r2SCAN+rVV10 gives Sb substituting for As (site 3 of 3) in Y2CoNi3As4 (space group C222) (1 in 12) (remark: doubtful: it includes the strain energy of another functional's geometry) a substitution energy of 0.7 eV.

HSE06+D3(BJ) predicts that a neutral Cl vacancy defect (Vac(Cl)) (site 1 of 3) in TaCl4 (space group C2/m) (supercell of 40 atoms, under chlorine-rich conditions) (remark: doubtful: it includes the strain energy of another functional's geometry) has a formation energy of 4.4 eV.

DFT (r2SCAN) gives CaRuRhAs2 (space group I-4m2) a density of states within about 0.2 eV of the Fermi level of 0.360 states/eV per atom.

DFT-PBEsol gives a Ta-on-Nb substitution (Ta(Nb)) (3-fold site) in NbN (space group P-62m) (1 of 18 replaced) a density of states within about 0.4 eV of the Fermi level of 0.157 states/eV per atom.

When Fe (Im-3m) is measured, the work function is 4.4 eV ((001) face, approximate value). BEEF-vdW gives the (001) surface of A15 Fe (space group Pm-3n) (11.6 Å film) a work function of 4.2 eV.

PET-OMAD-S (machine-learned potential) gives La8Ag2Al (space group C2/m) (remark: without LO-TO splitting) a highest zone-center phonon of 251 cm⁻¹.

TASK gives a Cl-on-F substitution (Cl(F)) in RaFAt (space group P4/nmm) (1 of 8 replaced) a theoretical widest gap near the Fermi level of 5.508 eV and a theoretical gap between filled and empty levels of 5.508 eV.

WC gives the (100) RbMgSb surface (space group P4/nmm) (17.0 Å thick film) an electron affinity of 2.6 eV.

rMS-RPBEl predicts that the (001) Ag2SeO4 surface (space group Fddd) (15.7 Å thick film) has an electron affinity of 5.0 eV.

hybrid DFT (HSE06) gives Pd substituting for Ni (next to 4 Al, 4 Ni, 2 Ru and 4 Ti) in Ti2Ru3Ni2Al3 (space group P4mm) (1 in 8) a substitution energy of -0.6 eV.

DFT (r2SCAN) predicts that a Pb-on-Bi substitution (Pb(Bi)) in LaBiAl2O6 (space group R3) (1 of 4 replaced) has a theoretical widest gap near the Fermi level of 3.157 eV and a theoretical gap between filled and empty levels of 0.302 eV.

PET-OMat-S (machine-learned potential) predicts that PtAg8 (space group I4/mmm) has a bulk modulus of 96 GPa.

DFT-PBEsol gives BaIn3Bi2 (space group C2/m) a volume of 31 Å³ per atom.

hybrid DFT (HSE06) predicts that the (11-20) surface of NiAgCu2In2 (space group P3m1) (8.8 Å film) has a theoretical band gap of 0.0 eV.

DFT-PBEsol predicts that a neutral Ti antisite on the Ru site (Ti(Ru)) (next to 4 Al, 1 Nb and 3 Ti) in Ti2NbRu6Al3 (space group C2/m) (24-atom cell, μi = μi(pure element)) has a formation energy of 0.8 eV.

MACE-MPA-0 (machine-learned potential) gives the (001) LaFeF6 surface (space group Fm-3m) (12.8 Å thick film) a surface energy of 0.6 J/m².

DFT (r2SCAN) predicts that a Ba-on-La substitution (Ba(La)) in La2Zn3GaGe4 (space group C222) (1 of 6 replaced) has a substitution energy of 0.2 eV.

r2SCAN+SOC gives a Ta-on-Mo substitution (Ta(Mo)) (site 3 of 3) in Mo5B2P (space group I4/mcm) (dopant: Ta, 10%) a density of states within about 0.4 eV of the Fermi level of 0.589 states/eV per atom.

MS0 gives the (100) surface of Nb2Co2In (space group P4/mbm) (14.0 Å film) (remark: doubtful: it includes the strain energy of another functional's geometry) a surface energy of 2.3 J/m².

DFT (r2SCAN) gives the (100) KMnCl3 surface (space group P4/mbm) (10.3 Å thick film) (remark: not the ground state) a magnetic moment of 1.0 μB per atom.

HISS gives Mg5LaAg4 (space group P4/mmm) a theoretical band gap of 0.0 eV.

DFT (r2SCAN) gives a Hf-on-Al substitution (Hf(Al)) in chalcopyrite CuAlTe2 (dopant: Hf, 25%) a net spin moment of the cell of 1 μB and a largest spin moment on one atom of 0.546 μB.

HSE06+D3 predicts that a sheet of HfTe5 (space group Cm) (3 layers thick) (remark: doubtful) has an ionization energy of 4.9 eV.

AM05 gives the (010) surface of NbWAl6 (space group C2/m) (7.7 Å film) a theoretical band gap of 0.0 eV.

DFT-PBEsol gives a F-on-O substitution (F(O)) in Ca3ZnO (space group R-3m) (1 of 7 replaced) a substitution energy of 0.6 eV.

DFT (LDA) gives Zr6NiSi5 (space group C2/m) (closely spaced impurity pair) a density of states within about 0.4 eV of the Fermi level of 0.601 states/eV per atom.

DFT-PBEsol gives the (100) BaPdO3 surface (space group C2/m) (9.7 Å thick film) an ionization energy of 3.8 eV.

CHGNet 0.3.0 (machine-learned potential) gives Nb7ReRh8 (space group I4/mmm) (intermediate pair configuration) an interaction energy of the pair (negative for attraction) of -0.023 eV.

SG4 gives InAl5N4As2 (space group R3) a theoretical widest gap near the Fermi level of 0.531 eV and a theoretical gap between filled and empty levels of 0.531 eV.

PET-OMAD-S (machine-learned potential) gives Cd4HgS4Se (space group R3m) a formation energy of -0.5 eV per atom.

DFT-PBEsol predicts that a Cr-on-Si substitution (Cr(Si)) in Ni3Si (space group Pm-3m) (1 of 8 replaced) has a density of states within about 0.4 eV of the Fermi level of 0.741 states/eV per atom, a spin polarisation near the Fermi level of 15.41 %, a net spin moment of the cell of 1.66 μB and a largest spin moment on one atom of 1.471 μB.

Experiment gives ZnS (P63mc) a = 3.82, c = 24.96 Å (8H). DFT (r2SCAN) gives 8H-ZnS a lattice constant a of 3.809 Å and a lattice constant c of 24.91 Å.